DFT (r2SCAN) gives the (110) surface of MnFe4Al3 (space group P4/mmm) (6.0 Å film) a near-Fermi-level density of states (DOS, window half-width ≈ 0.2 eV) of 0.639 states/eV per atom, a spin polarization P close to the Fermi level of -42.59 % and a largest on-site spin moment of 3.566 μ_B. DFT-PBEsol predicts that the (110) face of tetragonal Pd$_{3}$Se (space group I-4) (14.3 Å thick) has a near-Fermi-level density of states (DOS, window half-width ≈ 0.2 eV) of 0.510 states/eV per atom. DFT-PBEsol gives the (0001) surface of PdCu3Ga3 (space group P63/m) (6.3 Å film) a near-Fermi-level density of states (DOS, window half-width ≈ 0.2 eV) of 0.471 states/eV per atom. DFT-PBEsol gives rutile VO$_{2}$ a near-Fermi-level density of states (DOS, window half-width ≈ 0.2 eV) of 0.502 states/eV per atom, a spin polarization P close to the Fermi level of 83.20 % and a largest on-site spin moment of 0.801 μ_B. r2SCAN+SOC gives the (110) surface of TaPd (space group P4/nmm) (7.0 Å film) a near-Fermi-level density of states (DOS, window half-width ≈ 0.2 eV) of 0.698 states/eV per atom. DFT (r2SCAN) gives the (110) surface of MgZrCo2 (space group Fm-3m) (6.5 Å film) a near-Fermi-level density of states (DOS, window half-width ≈ 0.2 eV) of 0.882 states/eV per atom. DFT (r2SCAN) gives a (10-10) thin film of SnCo$_{3}$Nb$_{2}$ (about 9 Å thick, orientation given in the ordered crystal's axes, with rhodium in place of the outermost cobalt) a near-Fermi-level density of states (DOS, window half-width ≈ 0.2 eV) of 1.149 states/eV per atom. DFT-PBEsol gives the (100) face of tetragonal ZnRuBaP (space group P4/nmm) (4.0 Å thick) a near-Fermi-level density of states (DOS, window half-width ≈ 0.2 eV) of 1.084 states/eV per atom. HSE12s gives the (101) face of tetragonal ZnCr$_{4}$V$_{5}$ (space group P4/mmm) (5.7 Å thick) a near-Fermi-level density of states (DOS, window half-width ≈ 0.2 eV) of 0.598 states/eV per atom. r2SCAN+D3(BJ) predicts that the (001) surface of Ti3Nb2 (space group I4/mmm) (14.5 Å film) has a near-Fermi-level density of states (DOS, window half-width ≈ 0.2 eV) of 1.657 states/eV per atom. DFT-PBEsol gives the (001) face of tetragonal HgSn$_{2}$S$_{3}$ (space group I4/mmm) (17.7 Å thick) a near-Fermi-level density of states (DOS, window half-width ≈ 0.2 eV) of 0.210 states/eV per atom. DFT-PBEsol predicts that the (001) face of monoclinic VP$_{4}$ (space group C2/m) (19.5 Å thick) has a near-Fermi-level density of states (DOS, window half-width ≈ 0.2 eV) of 0.374 states/eV per atom. MS-B86bl gives a sheet of Zr3TaSe7Te (space group Cm) (2 layers) a near-Fermi-level density of states (DOS, window half-width ≈ 0.2 eV) of 0.337 states/eV per atom. MGGAC predicts that the (100) face of tetragonal Ag$_{5}$MgCa (space group I-4m2) (10.6 Å thick) (remark: doubtful) has a near-Fermi-level density of states (DOS, window half-width ≈ 0.2 eV) of 0.374 states/eV per atom. DFT-PBEsol gives orthorhombic In$_{2}$CuLa (space group Cmcm) a near-Fermi-level density of states (DOS, window half-width ≈ 0.2 eV) of 0.410 states/eV per atom, a Hill shear modulus of 25.16 GPa, a Young's modulus E in the Hill approximation of 67.38 GPa, a VRH Poisson's ratio of 0.339, a polycrystalline P-wave velocity of 3.614 km/s and a speed of sound (shear waves, polycrystal) of 1.782 km/s. DFT (r2SCAN) predicts that tetragonal V$_{2}$S (space group P4/nmm) has a near-Fermi-level density of states (DOS, window half-width ≈ 0.2 eV) of 0.685 states/eV per atom. DFT-PBEsol gives the (0001) face of C40 NbSi$_{2}$ (6.6 Å thick) a near-Fermi-level density of states (DOS, window half-width ≈ 0.2 eV) of 0.893 states/eV per atom. hybrid DFT (HSE06) gives the (010) face of monoclinic Al$_{2}$La$_{8}$Ge (space group C2/m) (7.8 Å thick) a near-Fermi-level density of states (DOS, window half-width ≈ 0.2 eV) of 0.862 states/eV per atom. hybrid DFT (HSE06) gives the (010) face of monoclinic SnCuPd$_{4}$ (space group C2/m) (12.9 Å thick) (remark: doubtful) a near-Fermi-level density of states (DOS, window half-width ≈ 0.2 eV) of 0.287 states/eV per atom. DFT-PBEsol predicts that the (100) face of tetragonal Sn$_{4}$CoMn (space group I422) (6.4 Å thick) has a near-Fermi-level density of states (DOS, window half-width ≈ 0.2 eV) of 0.604 states/eV per atom, a spin polarization P close to the Fermi level of -41.90 % and a largest on-site spin moment of 2.986 μ_B. r2SCAN+rVV10 gives the (100) face of tetragonal AgNiLaSi$_{2}$ (space group P4/nmm) (4.2 Å thick) (remark: doubtful) a near-Fermi-level density of states (DOS, window half-width ≈ 0.2 eV) of 0.483 states/eV per atom. mBEEF predicts that the (110) face of orthorhombic Pt$_{2}$MoSiGe$_{2}$ (space group Pmc2$_{1}$) (9.9 Å thick) has a near-Fermi-level density of states (DOS, window half-width ≈ 0.2 eV) of 0.409 states/eV per atom. DFT (LDA) predicts that the (11-20) face of rhombohedral PdPtCo$_{3}$ (space group R3m) (6.6 Å thick) has a near-Fermi-level density of states (DOS, window half-width ≈ 0.2 eV) of 1.220 states/eV per atom, a spin polarization P close to the Fermi level of -64.47 % and a largest on-site spin moment of 2.000 μ_B. PBEsol+SOC gives the (110) face of cubic CmO$_{2}$ (space group Fm-3m) (9.5 Å thick) (remark: doubtful) a near-Fermi-level density of states (DOS, window half-width ≈ 0.2 eV) of 0.789 states/eV per atom.